DFT results

HSE06-D3(BJ) on r²SCAN+rVV10 geometries run on AbC BcA parallel bilayer, CdI2-type ZnBr2 on ZrSe2, atomic planes listed from the bottom, A/B/C for anions, layers strained to share one in-plane unit cell (remark: not checked against measurements) finished: potential step (top vacuum minus bottom vacuum) = 40.9 mV